| formula | space group | system | theory | remark | result |
|---|---|---|---|---|---|
| Hg5SSeTe3 | R3m | -1.6% biaxial strain in the (0001) plane | SOGGA | - | strain-induced change in total energy 3.964 meV per atom; half-trace of the in-plane stress tensor (compression negative) -1.265 GPa |
| BiLuO₄ | P2₁/c | under uniaxial strain of +1% in the [001] direction, other dimensions fixed | PET-MAD-S 1.6 (machine-learned potential) | - | strain-induced change in total energy 0.863 meV per atom; uniaxial stress σ (positive in tension) 2.053 GPa |
| H₆InGaN₂F₆ | Cm | biaxial ε∥ = +1%, (001) plane | PET-OMat-S+D3(BJ) (machine-learned potential) | - | strain-induced change in total energy 0.360 meV per atom; half-trace of the in-plane stress tensor (compression negative) 0.568 GPa |
| Au₂V | Cmcm | biaxial ε∥ = -1%, (001) plane | PET-OMat-S (machine-learned potential) | doubtful | strain-induced change in total energy 3.084 meV per atom; half-trace of the in-plane stress tensor (compression negative) -3.064 GPa |
| Sn₂LaKO₆ | I4̄2m | biaxial ε∥ = +1%, (001) plane | DFT-PBEsol | - | strain-induced change in total energy 2.000 meV per atom; half-trace of the in-plane stress tensor (compression negative) 2.626 GPa |
| Zr₂HfS₂Te₄ | Cm | biaxial ε∥ = +2.4%, (001) plane | r2SCAN+D3(BJ) | - | strain-induced change in total energy 10.02 meV per atom; half-trace of the in-plane stress tensor (compression negative) 2.421 GPa |
| Al₂In₃P₅ | C2/m | +2.4% equibiaxial strain in (001), other strain components zero | PET-OMat-S (machine-learned potential) | - | strain-induced change in total energy 11.99 meV per atom; half-trace of the in-plane stress tensor (compression negative) 3.887 GPa |
| cubic TiSrO₃ | - | strained +4.5% in shear between [001] and [110] | rigid-ion Morse (force field) | - | strain-induced change in total energy 9.615 meV per atom; shear stress component 5.674 GPa |